Calculated properties

When hexagonal CaCdHP [P63mc] is calculated with hybrid DFT (HSE06), the formation energy is -0.64 eV/atom. We ran DFT (r2SCAN) on rhombohedral Ga3Rh4Sc [R-3m] and found that its formation energy is -0.90 eV/atom. When the (110) surface of ZrGe [Pnma] (3.4 Å film) is calculated with hybrid DFT (HSE06), the work function is 3.76 eV. When Pd replacing Rh (next to 11 Nb and 3 Rh) in orthorhombic Nb13Rh3 [Amm2] (1/6 substitution) is calculated with DFT (PBEsol), the substitution energy is 0.41 eV.